Simulation summary

At the LDA level, Pb2Se3S (Fmm2) shows a highest zone-center phonon frequency of the computed cell of 345.2 cm^-1. According to HSE06, Sr2Pd2Mn2Si3Ge (C2) (remark: doubtful) has a highest zone-center phonon frequency of the computed cell of 324.3 cm^-1 and an energy of mixing ΔE_mix (reference states: SrPdMnGe2 and SrPdMnSi2, both in space group I-4m2) of -0.578 meV per atom.